First-principles data

| compound | symmetry | functional | result |
|---|---|---|---|
| triclinic NbP2S6 | P1 | r2SCAN+rVV10 | band gap pressure coefficient -48.5 meV/GPa; calculated bandgap volume deformation potential α_V 0.98 eV; calculated hydrostatic deformation potential of the lowest direct gap (dE/d ln V) 0.27 eV; log-log slope of magnetic moment versus volume 0.22; bulk modulus (K) 20.2 GPa |
| monoclinic Ba3Th2HfAs6 | C2/m | r2SCAN+rVV10 | 5p orbital population per Ba atom (occupied states) 6.0; barium 5p band centre (filled states only, valence band top at zero) -13.07 eV; 6d orbital population per Th atom (occupied states) 2.5; 5f orbital population per Th atom (occupied states) 0.5; thorium 5f band centre (filled states only, valence band top at zero) -1.07 eV; 5d orbital population per Hf atom (occupied states) 2.6 |
| hexagonal VRhAs | P-62m | r²SCAN | Bader partial charge averaged over V sites 1.17 e; Bader partial charge averaged over Rh sites -0.56 e; Bader partial charge averaged over As sites -0.61 e |
| hexagonal Zr3Pt2CuAl3 | P-62m | r²SCAN | imaginary part of the interband dielectric function at 0.5 eV 45; imaginary part of the interband dielectric function at 0.75 eV 50; imaginary part of the interband dielectric function at 1 eV 45; imaginary part of the interband dielectric function at 1.25 eV 35; imaginary part of the interband dielectric function at 1.5 eV 35; imaginary part of the interband dielectric function at 2 eV 26 |
| C2H9ClFeN3O3S | P-1 | r2SCAN+rVV10 | 3p orbital population per Cl atom (occupied states) 5.7; chlorine 3p band centre (filled states only, valence band top at zero) -1.65 eV |
| tetragonal NaAg2LuF8 | I422 | HSE06 | calculated E_g (direct) 3.20 eV |
| tetragonal Cd4AsTe2I | I-42m | r2SCAN+rVV10 | electron density-of-states effective mass 0.10 m₀; N_c at 300 K 8.1e+17 per cm³; splitting between the lowest and second-lowest conduction bands 1.59 eV; hole effective mass m_h* 0.61 m₀; hole density-of-states effective mass 1.9 m₀; N_v at 300 K 6.7e+19 per cm³ |
| orthorhombic Na8As2Po | Immm | r2SCAN+rVV10 | shortest Na–Na distance 2.91 angstrom; d_NN(Na–As) 2.97 angstrom; d_NN(Na–Po) 3.22 angstrom |
| hexagonal Sr4Au9Al13 | P-6m2 | r²SCAN | DOS at the Fermi level 0.34 per eV per atom |
| orthorhombic TbReB4 | Pbam | r²SCAN | V_zz(Re) 9.37 ×10²¹ V/m²; electric field gradient asymmetry η at the rhenium nucleus 0.49; absolute value of the nuclear quadrupole coupling constant of rhenium 439 MHz; highest Re NQR frequency 126 MHz |
| cubic Pt7Cu | Fm-3m | r²SCAN | reflectivity (450 nm) 71 %; reflectivity (550 nm) 76 %; reflectivity (633 nm) 77 %; reflectivity (650 nm) 77 % |
| hexagonal WTe2 | P-6m2 | r2SCAN+rVV10 | conduction-band effective mass parallel to the ab plane 0.40 m₀; m_e* along c 1.2 m₀ |
| Ir2Al3 | P-3m1 | r²SCAN | Bader partial charge averaged over Ir sites -3.16 e; Bader partial charge averaged over Al sites 2.11 e |
| TaMo4Si3 | I4/mcm | r²SCAN | imaginary part of the interband dielectric function at 0.5 eV 107; imaginary part of the interband dielectric function at 0.75 eV 60; imaginary part of the interband dielectric function at 1 eV 46; imaginary part of the interband dielectric function at 1.25 eV 43; imaginary part of the interband dielectric function at 1.5 eV 33; imaginary part of the interband dielectric function at 2 eV 23 |
| SrCu4Sn2 | I4/mcm | r²SCAN | product of resistivity and electron mean free path along the least favourable axis 18.1 ×10⁻¹⁶ Ω m² |
| cubic CoPt6Cu | Fm-3m | r²SCAN | imaginary part of the interband dielectric function at 0.5 eV 95; imaginary part of the interband dielectric function at 0.75 eV 114; imaginary part of the interband dielectric function at 1 eV 80; imaginary part of the interband dielectric function at 1.25 eV 49; imaginary part of the interband dielectric function at 1.5 eV 32; imaginary part of the interband dielectric function at 2 eV 22 |
| Y2Mg3Au2 | C2/m | r²SCAN | hyperbolic bandwidth 0.00 eV; absorptive part ε_2 of the interband dielectric function averaged from 800 to 2500 nm 42 |
| GaHf6N3 | P21/m | r²SCAN | product of resistivity and electron mean free path along the least favourable axis 52.2 ×10⁻¹⁶ Ω m² |
| orthorhombic V2O3F | Amm2 | r2SCAN+U | d_NN(V–O) 1.76 angstrom; d_NN(V–F) 2.03 angstrom |
| V4FeGe3 | I4/mcm | r²SCAN | volume magnetization μ_0M 0.30 T; Fermi-level spin polarization -25 % |
| tetragonal ScTi2W | P4/mmm | r²SCAN | unscreened Drude plasma frequency ħω_p 3.85 eV; lowest bare plasma energy over all polarisations 3.29 eV; lowest plasmon energy ħω_pl 13.48 eV; solar energy absorption of an opaque layer 45 %; visible transmittance T_vis at a film thickness of 10 nm 22 %; hyperbolic bandwidth 0.00 eV |
| CaAgScTe3 | Cmcm | HSE06 | calculated E_g (direct) 1.24 eV; calculated band gap with SOC 0.78 eV; calculated lowest direct energy gap with spin–orbit effects 0.99 eV |
| monoclinic La2MgPt2Al3 | Cm | r²SCAN | calculated bandgap energy 0.00 eV |
| tetragonal Na2BaPbO4 | I-42m | r²SCAN | average Bader volume per Na atom 8.7 Å³; average Bader volume per Ba atom 25.4 Å³; average Bader volume per Pb atom 18.0 Å³; average Bader volume per O atom 17.9 Å³ |